DFT results

HSE06 hybrid DFT gives Ga2AlNAs2 [P3m1] a c33 of 202.1 GPa, a c44 of 42.68 GPa, a Poisson's ratio (Voigt–Reuss–Hill average) of 0.317 and an empirical Vickers hardness estimate of 5.548 GPa. DFT (PBEsol) predicts that Pd2CuIn4 [R-3m] has a c33 of 129.2 GPa, a c44 of 34.84 GPa and a Poisson's ratio (Voigt–Reuss–Hill average) of 0.419. DFT (PBEsol) predicts that Ti4C2GeSn [P-6m2] has a c33 of 300.1 GPa, a c44 of 118.2 GPa, a Poisson's ratio (Voigt–Reuss–Hill average) of 0.214, a polycrystalline longitudinal sound velocity of 7.082 km/s, an aggregate shear-wave velocity VS of 4.270 km/s and an elastic-constant Debye temperature TD of 586.5 K. DFT (PBEsol) gives TaRu3Si2 [P4/mmm] a c33 of 413.4 GPa, a c44 of 89.95 GPa, a Poisson's ratio (Voigt–Reuss–Hill average) of 0.332, a polycrystalline longitudinal sound velocity of 6.085 km/s, an aggregate shear-wave velocity VS of 3.050 km/s and an elastic-constant Debye temperature TD of 429.8 K. DFT (PBEsol) predicts that Pt5Zn4Ga [P4/mmm] has a c33 of 246.0 GPa, a c44 of 74.28 GPa, a Poisson's ratio (Voigt–Reuss–Hill average) of 0.348, a polycrystalline longitudinal sound velocity of 4.368 km/s, an aggregate shear-wave velocity VS of 2.109 km/s and an elastic-constant Debye temperature TD of 292.3 K. DFT (PBEsol) gives MgAuCu2 [I4/mmm] a c33 of 153.5 GPa, a c44 of 73.90 GPa and a Poisson's ratio (Voigt–Reuss–Hill average) of 0.335. DFT (PBEsol) predicts that TiNb3CN3 [R3m] has a c33 of 492.9 GPa, a c44 of 208.6 GPa, a Poisson's ratio (Voigt–Reuss–Hill average) of 0.263, a polycrystalline longitudinal sound velocity of 8.408 km/s, an aggregate shear-wave velocity VS of 4.768 km/s and an elastic-constant Debye temperature TD of 723.8 K. DFT-LDA predicts that Sr2RhAgN [P4/mmm] has a c33 of 333.2 GPa, a c44 of 29.15 GPa, a Poisson's ratio (Voigt–Reuss–Hill average) of 0.289, a polycrystalline longitudinal sound velocity of 4.729 km/s, an aggregate shear-wave velocity VS of 2.576 km/s and an elastic-constant Debye temperature TD of 311.9 K.